compound & case & functional & remark & distance from the Fe atom to its nearest neighbour, Zn (charge 0) [Å] \\
\hline
cubic ZnTe & Fe_{i} defect & DD-RSH-CAM & the guest may have taken a host atom's site & 2.55 \\